DFT results

amorphous In-Ga-Zn oxide (In:Ga:Zn = 2:1:1), O atom (bonded to 4 In; 3.12 Å from the defect) at interstitial H (charge +1; as a hydroxyl; nearest metals Zn at 2.5 Å, Ga at 2.5 Å, In at 2.6 Å, Ga at 2.7 Å and In at 2.8 Å) by LAK on r²SCAN geometries (remark: such values missed their lab check; a learned potential made the glass) → quadrupole coupling C_Q of ¹⁷O 2.37 MHz
Ca1 Pt1 Sb1 (Pnma), structure optimized with r2SCAN, axes chosen so that c > a > b by r²SCAN + SOC → product ρλ of resistivity and mean free path (constant mean free path, along a) 31.4 ×10⁻¹⁶ Ω m², product ρλ of resistivity and mean free path (constant mean free path, along b) 12.7 ×10⁻¹⁶ Ω m², product ρλ of resistivity and mean free path (constant mean free path, along c) 27.1 ×10⁻¹⁶ Ω m², product ρλ of resistivity and mean free path (constant mean free path, from the conductivity's mean over directions) 20.4 ×10⁻¹⁶ Ω m²
oxygen interstitial defect in a-In-Zn-O, In/Zn = 1/5, at a site where it rests at charge 0 as a peroxide ion, with O bonded to In at 2.19 Å, Zn at 2.32 Å, and O bonded to Zn at 1.99 Å, Zn at 2.02 Å, In at 2.34 Å by DD-PBE0 (remark: a learned potential made the glass; not checked against measurements, and a related check on crystals missed; a single hole may be bound too weakly; one site in one model; includes a lasting rearrangement of the glass) → effective correlation energy U -0.07 eV
the aqueous equilibrium [WO2(H2PO4)(OH)(H2O)2] + H3PO4 ⇌ [WO(H2PO4)2(OH)2(H2O)] + H2O, ligand, in any protonation state: phosphate by LC-ωPBE-D3(BJ)/SMD//B3LYP-D4 with no outer waters (remark: not checked against measurements, and ωB97M-V/SMD's mean absolute error on binding constants is 8.1 log units) → log10 of the equilibrium constant at 25 °C 3.9
a C dangling bond (backed by three Si) near the interface of SiO2 on the polar faces of 4H-SiC, 0.8 Å into the 4H-SiC from interface 2, the C face, (000-1), of 4H-SiC against SiO2, total charge 0, reaction: C-H + HCl → C-Cl + H2 by HISS + transition-state theory with a kT/h prefactor (remark: one path at one site in one model; not checked against measurements) → log10 of the zero-point-corrected forward rate per second (at 125 °C) -71.5, log10 of the zero-point-corrected forward rate per second (at 400 °C) -36.8, log10 of the zero-point-corrected reverse rate per second (at 125 °C) -41.1, log10 of the zero-point-corrected reverse rate per second (at 400 °C) -18.8
bixbyite indium oxide (Ia-3), oxygen divacancy, N↑ − N↓ equivalent to 1 μB at q = +3 and 0 μB at q = +2, higher-lying local minimum at q = +3 by r²SCAN (remark: one charge is never the lowest (negative U); the pair isn't bound at some charges; the host also self-traps holes; such energies were too low in their lab check) → vertical photoionization energy (hole release from charge +3) 1.07 eV
gas-phase dissociative ionization e⁻ + SiEt(NMe2)3 → Si(NMe2)3 + C2H5⁺ + 2 e⁻ by B2GP-PLYP-D3(BJ)//ωB97X-D3(BJ) (remark: not checked against measurements) → thermochemical threshold energy at 0 K 11.76 eV
pristine Al(111), surface Al atom (bonded to 9 Al, and to O of the adsorbate; 0.3 Å above the adsorbate-free surface's top heavy atom) beside intact adsorbed MeOH, θ = 0.91 nm⁻² by PBEsol ΔSCF on r²SCAN+rVV10 geometries (remark: its lab check passed, but had no case like this) → core-level Al 2p3/2 binding energy (from the Fermi level, calibrated to one measured line) 73.17 eV, core-level Al 2p3/2 binding-energy shift (relative to the substrate's own line) 0.52 eV
V_O–N complex near the a-Al2O3/a-InGaZn4O7 interface, a-Al2O3 side of interface 1, d = 0.2 Å by HISS (remark: one site in one model; shallow levels aren't counted; includes a wider rearrangement of the stack; a charge that is stable in HSE06 wasn't tried in r2SCAN) → stable charge with the Fermi level at the VBM of amorphous InGaZn4O7 3 e, stable charge with the Fermi level at the CBM of amorphous InGaZn4O7 -1 e
amorphous In-Zn-O with In:Zn = 2:1, O atom (bonded to 3 In and 1 Zn at 1.97 to 2.27 Å), non-defective cell, melt-quench realization 2 by HSE06 on r²SCAN geometries (remark: such values missed their lab check; a learned potential made the glass; the sign means little, as η is near 1) → quadrupole coupling C_Q of ¹⁷O -2.30 MHz
gas-phase dissociative ionization e⁻ + CHF=CF → CHF + CF⁺ + 2 e⁻, parent molecule: 1,2-difluorovinyl radical by PBE0-D3(BJ)//ωB97X-D3(BJ) (remark: not checked against measurements) → thermochemical threshold energy at 0 K 14.23 eV
Si4O5N2 on Si(001), Si dangling bond (backed by three Si, a model of the Pb1 centre) with B in place of the Si near the interface, in the silicon, 1.1 Å away from interface 2 by HISS (remark: one site in one model; one charge is only metastable; the same calculation in HSE06 missed its lab check) → transition level above valence band of Si (0/-1) 1.42 eV
wurtzite GaN with Sc on 33.3% of the cation sites, (0001) film at 0% biaxial strain, one quasi-random Ga32Sc16N48 cell, lowest unconstrained path found for polarization reversal in 48 formula units by GGA-PBEsol (remark: not checked against measurements) → switching barrier 81.8 meV per formula unit
gas-phase dissociative electron attachment e⁻ + MoMeF3 → MoF3 + CH3⁻ by r²SCAN-D4//ωB97X-D3(BJ) (remark: not checked against measurements) → thermochemical threshold energy at 0 K 2.39 eV
reaction Ti(N(CH3)2)* → Ti(CH3NCH2)* + H* on Al-terminated Al3Ti(110) by harmonic transition-state theory on r²SCAN+rVV10//rev-vdW-DF2 (remark: the same calculation in rev-vdW-DF2 missed its lab check on barriers; the barrier may be too low, as DFT didn't follow the whole path) → log10 of the backward rate constant in s⁻¹ (300 °C, per site at unit coverages) 7.0
polar orthorhombic (Pca21) HfO2 with Ce on 6.25% of the cation sites, with the dopants filling adjacent cation planes in turn, normal to the polar phase's b axis, stress-free, Hf30Ce2O64 cell, uniform polarization reversal with oxygen crossing the cation planes, through Pbcm by r²SCAN+rVV10 (remark: not checked against measurements) → switching barrier 168.3 meV per formula unit, energy of the reversed state relative to the start, with the dopants left in place -0.1 meV per formula unit, spontaneous polarization (half the charge switched along c) 68.9 μC/cm²
[Ga(C2H7O7P2)(H2O)4]²⁺ complex in water, octahedral, singlet, ligand bound by 2 phosphoryl O, protonated at alcohol O and phosphoryl O ×3; ligand, in any protonation state: 1-hydroxyethane-1,1-diphosphonate by ωB97M-V/SMD//B3LYP-D4 with 12 explicit outer waters → total intrinsic atomic orbital charge on the outer waters 0.90 e
diamond cubic Si (Fd-3m), interstitial vanadium (V, which isn't a vacancy), charge +2, spin 3/2, about Td symmetry, nucleus: V with 10 Si at 2.47 to 2.76 Å, part of the defect and with the most spin by HSE (remark: not checked against measurements) → quadrupole coupling eQVzz/h of ⁵¹V 0.00 MHz
amorphous mixed oxide of indium, gallium and zinc in the atomic proportions 3:1:2, Ga atom (bonded to 4 O; 3.28 Å from the defect) at interstitial H (charge -1; as H on metal; nearest metals Zn at 1.7 Å, In at 1.9 Å, In at 2.8 Å, Zn at 3.0 Å and Zn at 3.2 Å) by r²SCAN (remark: such values missed their lab check; a learned potential made the glass; usually not the lowest form at this charge; includes a lasting rearrangement of the glass) → quadrupole coupling C_Q of ⁷¹Ga -7.6 MHz, field-gradient asymmetry η 0.64
solid Zr(C13H14Si)(NMe2)2 (C13H14Si has SMILES c1c[cH-]c([Si]2(c3cc[cH-]c3)CCC2)c1), molecular solid crystallizing in P-1, primitive cell containing 2 formula units by rev-vdW-DF2 (remark: this method missed its lab check on differences between like compounds; this functional's sublimation energies depend on the pseudopotentials) → static sublimation energy (no vibrations) 127.6 kJ/mol, sublimation enthalpy at 298 K (estimated as the static energy minus 2RT) 122.7 kJ/mol, energy to separate the crystal into unrelaxed molecules 131.7 kJ/mol, energy change of a free molecule on relaxing from its shape in the crystal -4.0 kJ/mol
WN (tungsten mononitride) (Pm-3m), interstitial F (F_i) diffusion, at the rate-limiting saddle point for three-dimensional migration, F adjacent to 3 W and 3 N, while at equilibrium F replaces one N and pushes it off its site by r²SCAN (remark: rough, from a coarse k-mesh) → relaxation volume 11.4 Å³
am-InGaZnO4, O atom (bonded to 1 In, 1 Ga and 1 Zn; to 1 In, 1 Ga and 2 Zn without the defect; 2.31 Å from the defect) at an O vacancy (charge +2; the missing O was bonded to 1 In and 3 Zn; nearest metals Zn at 2.2 Å, In at 2.2 Å, Zn at 2.4 Å, Zn at 2.5 Å and Zn at 3.3 Å) by LAK on r²SCAN geometries (remark: such values missed their lab check; a learned potential made the glass) → quadrupole coupling C_Q of ¹⁷O 4.30 MHz
hydrogenated amorphous silicon nitride (a-SiN:H, 20 at.% H, Si44N62H26 supercell), one H2O molecule, lowest-energy solute site in one amorphous cell, centred 2.13 Å from the nearest atom of the solute-free host, minimum solute–host separation r(H–N) = 1.90 Å by r²SCAN on r²SCAN+rVV10 geometries (remark: not checked against measurements; the glass is a bond-switching model; for the intact gas, which may also react with the glass) → solution energy (from the free gas, negative if bound) -0.69 eV
ferroelectric orthorhombic hafnium oxide, hafnium–oxygen divacancy, q = -3, S = 1/2, 3-fold coordinated O site with a mean Hf–O distance of 2.10 Å, approximate C1 symmetry by DD-PBE0 on HSE06 geometries (remark: the electron may be partly the host's own) → net spin on all the Hf atoms 0.63 electrons, net spin on all the O atoms 0.37 electrons